Simulation summary

r2SCAN+rVV10 gives CsSbTeO₆ (#74) a density of 5.98 g/cm³, an energy above competing phases of -92 meV/atom and a cohesive energy of 4.18 eV/atom.
r2SCAN+rVV10 predicts that Pb₂₇PdTi₂O₃₃ (#1) has a density of 9.34 g/cm³, an energy above competing phases of 57 meV/atom and a cohesive energy of 4.45 eV/atom.
r2SCAN+rVV10 predicts that ThSiS (#139) has a density of 7.44 g/cm³, an energy above competing phases of 7 meV/atom, a cohesive energy of 6.27 eV/atom and a states at Fermi level of 0.16 per eV per atom. As measured, ThSiS (tetragonal, P4/nmm) has a density of 7.42 g/cm³ (powder, calculated from X-ray cell).
r2SCAN meta-GGA predicts that Ag₈Mg₃Ga₄NbF₂₈ (#1) has a density of 5.31 g/cm³, an energy above competing phases of 91 meV/atom and a cohesive energy of 4.10 eV/atom.